Simulation summary

1. SnTe2 in #164: rev-vdW-DF2, for its lowest face surface formation energy per unit area 0.28 J/m², WF 5.19 eV
2. ordered Sb2TeSe0.5S1.5 in #26: r2SCAN+rVV10, for its lowest face surface formation energy per unit area 0.24 J/m²
3. CFeLa2 in #71: r2SCAN+rVV10, for its lowest face surface formation energy per unit area 0.52 J/m², WF 2.98 eV
4. columbite-(Mn) (MnNb2O6): r2SCAN+rVV10, for its lowest face surface formation energy per unit area 1.17 J/m², ionization potential of the surface 5.72 eV
5. In2Sc3Te6 in #12: r2SCAN+rVV10, for its lowest face surface formation energy per unit area 0.25 J/m², WF 4.43 eV
6. corundum-type Mg4Ta2O9 in P-3c1: r2SCAN, for its lowest face surface formation energy per unit area 1.23 J/m², ionization potential of the surface 5.66 eV
7. TaV2C in Cmcm: r2SCAN, for its lowest face surface formation energy per unit area 2.81 J/m², WF 4.35 eV
8. Al3NiTi2 in #194: r2SCAN, for its lowest face surface formation energy per unit area 1.81 J/m², WF 4.05 eV
9. AlC2Nb3 in #194: r2SCAN, for its lowest face surface formation energy per unit area 2.15 J/m², WF 3.95 eV
10. AlTe2Zr6 in #189: r2SCAN, for its lowest face surface formation energy per unit area 1.16 J/m², WF 3.60 eV
11. HfMoN in #129: r2SCAN, for its lowest face surface formation energy per unit area 1.57 J/m², WF 2.95 eV
12. NZr4 in #64: r2SCAN, for its lowest face surface formation energy per unit area 1.71 J/m², WF 3.35 eV
13. RbTa(PO4)2 in C2/m: r2SCAN+rVV10, for its lowest face surface formation energy per unit area 0.33 J/m², ionization potential of the surface 6.02 eV
14. AlB6V2 in #191: r2SCAN, for its lowest face surface formation energy per unit area 1.44 J/m², WF 4.86 eV
15. BiZr in #63: r2SCAN, for its lowest face surface formation energy per unit area 0.68 J/m², WF 4.33 eV
16. AlCuFe in #129: r2SCAN, for its lowest face surface formation energy per unit area 1.68 J/m², WF 4.78 eV